Calculated properties

DFT (r2SCAN) gives the (100) Mo₂HfO₈ surface in P2₁3 a surface energy of 0.59 J/m².
hybrid DFT (HSE06) gives Be₂ZnS₃ in Cmc2₁ a volume of 16.0 Å³ per atom.
hybrid DFT (HSE06) predicts that CdCaSe₂ in R3̄m has a theoretical least direct gap of 2.72 eV and a theoretical band gap with spin-orbit coupling of 2.46 eV.
DFT (r2SCAN) predicts that Ti₅C₄Bi in P6₃/mmc has a bulk modulus of 171 GPa.